crystal, system, theory, remark, adsorption energy (negative if bound) [eV]
"HfCp(NMe2)3 adsorbed on dried amorphous SiO2, with strained, exposed Si and 1.4 free OH per nm²", "undissociated, 0.69 molecules/nm²", ωB97M-V//r2SCAN+rVV10, "the same calculation in r2SCAN+rVV10 missed its lab check; partly dissociated, with a bond stretched by over 18%; one small patch, and a learned potential made the glass; the surface is metastable, as it has a lower form", -3.77